Computed values

* Cu₃NaSSe (P3m1): GGA-PBEsol elastic Debye temperature 207.5 K
* Al₂Fe₂Re₃Cr (Fmmm): GGA-PBEsol elastic Debye temperature 434.9 K
* HfMgSiO₅ (Cc): GGA-PBEsol elastic Debye temperature 496.7 K
* In₃BP₄ (Amm2): PET-MAD-S 1.6 (machine-learned potential) elastic Debye temperature 328.2 K
* Ag₄TeS₇ (P1): r²SCAN elastic Debye temperature 181.4 K
* Nb2Ir3 (Immm): GGA-PBEsol elastic Debye temperature 366.1 K
* Ga₅InSb₄As₂ (P1): PET-OMat-S (machine-learned potential) elastic Debye temperature 247.2 K
* PbGe₅ (Imm2): HSE elastic Debye temperature 292.9 K
* La2BiSb2 (Immm): r²SCAN elastic Debye temperature 197.8 K
* Sr2Sc (R-3m): HSE elastic Debye temperature 140.8 K
* CsNaSeF6 (P312): GGA-PBEsol elastic Debye temperature 189.8 K
* LaBr2I (Cmcm): HISS (remark: doubtful: it relaxed to a cell whose proportions differ from the given one's by over 8%) elastic Debye temperature 117.0 K
* Ti₂WHfC₄ (Pmmm): GGA-PBEsol elastic Debye temperature 695.8 K
* In₅ZnRh₄La₂ (Cmmm): PET-OMat-S (machine-learned potential) elastic Debye temperature 225.4 K
* AuFrS (Cmcm): GGA-PBEsol elastic Debye temperature 84.21 K
* Ga₅N₂P₂As (Imm2): MACE-MPA-0 (machine-learned potential) elastic Debye temperature 369.4 K
* SnZnCu₂O₄ (C2/m): GGA-PBEsol elastic Debye temperature 366.5 K
* BaAs₂Bi (C2/m): r²SCAN elastic Debye temperature 164.8 K
* Hf₂CSb (R3̄m): GGA-PBEsol elastic Debye temperature 264.8 K
* In₂B₄As₃Sb₃ (P3m1): GGA-PBEsol elastic Debye temperature 323.1 K
* Al₅WTi₂ (Pmm2): GGA-PBEsol elastic Debye temperature 486.6 K
* BeKP (P6₃/mmc): GGA-PBEsol elastic Debye temperature 497.4 K
* TaCu2 (P6/mmm): HSE elastic Debye temperature 364.8 K
* CdBe3STe3 (R3m): GGA-PBEsol elastic Debye temperature 287.4 K
* CuNi₂Y₂ (Immm): r²SCAN elastic Debye temperature 255.4 K
* InCo₂Ta (Fm3̄m): GGA-PBEsol elastic Debye temperature 377.3 K
* InLiSi₂O₆ (C222): GGA-PBEsol elastic Debye temperature 367.6 K
* Al₂SSe₂ (C2/m): GGA-PBEsol elastic Debye temperature 379.0 K
* BaSr2La4O9 (R3): MACE-MPA-0 (machine-learned potential) elastic Debye temperature 251.8 K
* Ag₂SrSe₂ (P3̄m1): GGA-PBEsol elastic Debye temperature 190.3 K
* SnCdPAs (Cc): SevenNet-0 (machine-learned potential) elastic Debye temperature 189.8 K
* Ag2Se (Pnma): PET-OMAD-S (machine-learned potential) elastic Debye temperature 172.6 K; vs experiment: Ag2Se (P212121): Debye temperature = 141 K (298 K)